1. a-InGaZnO₄ obtained at a quenching rate of 270 K ps⁻¹, Ga atom (neighbours O at 1.85, 1.91, 1.96 and 2.06 Å; H at 1.67 Å; nearest metal Zn at 3.05 Å; 1.67 Å from the defect) at interstitial H (charge -1; as H on metal; nearest metals Ga at 1.7 Å, In at 2.3 Å, Ga at 2.5 Å, Ga at 2.6 Å and Zn at 3.1 Å): r2SCAN ΔSCF (remark: not checked against measurements; a learned potential made the glass; usually not the lowest form at this charge; without the cell's charged background, about 0.2 eV higher per unit of positive charge) core-level Ga 2p binding-energy shift (relative to its element's mean in the defect-free film) -0.61 eV